First-principles data

We ran RPBE on F diffusion along the coincidence interface of Rh(111) with N-terminated WC-type TaN(0001) (matched at 16:13 surface cells, rotated by 13.9°, TaN strained by 1.5% and 1.5%) (remark: the same calculation in r2SCAN missed its lab check; an idealized interface; some host atoms leave their sites in the lowest form; the defect probably lies lower away from the interface) and found that its energy of the F interstitial relative to the lowest-energy F configuration there is 2.42 eV.